DFT results

HSE06 run on Sn5In2 in Immm, No. 71, (100) face, film 8.4 angstroms in thickness finished: WF = 4.04 eV
r2SCAN+D3(BJ) run on W2STe3 in Pm, sheet, 2 layers (remark: doubtful) finished: WF = 4.45 eV
r2SCAN run on TiPdIn in P-62m, (10-10) surface, 4.4 Å film (remark: doubtful) finished: WF = 4.27 eV
WC run on In3CuLa in I4mm, No. 107, (100) face, film 6.8 angstroms in thickness finished: WF = 3.61 eV
r2SCAN run on Co3TaTi2 in P4/mmm, No. 123, (101) face, film 5.5 angstroms in thickness finished: WF = 3.78 eV
HSE06 run on PtCaBa in P4/nmm, No. 129, (001) face, film 16.1 angstroms in thickness finished: WF = 2.51 eV
LDA run on Al3PdY3Si2 in P-62m, No. 189, (10-10) face, film 17.8 angstroms in thickness finished: WF = 3.10 eV
r2SCAN run on Nb5Se4 in I4/m, No. 87, (001) face, film 6.8 angstroms in thickness finished: WF = 3.97 eV
HSE06 run on Cu8Au, slab model of the (101) surface, thickness ≈ 10 Å, indexed as {311} in the underlying cubic cell, Ag substituted for the outermost Cu finished: WF = 3.99 eV
r2SCAN run on Pd3Pt3Mo, slab model of the (0001) surface, thickness ≈ 9 Å, indices referred to the ordered cell, Au substituted for the outermost Pd finished: WF = 5.28 eV
PBEsol run on ZrYGe, slab model of the (100) surface, thickness ≈ 8 Å, indices referred to the ordered cell, La substituted for the outermost Y finished: WF = 3.08 eV
rMS-RPBEl run on AlCa2Sr, slab model of the (110) surface, thickness ≈ 8 Å, indices referred to the ordered cell, Y substituted for the outermost Ca finished: WF = 2.96 eV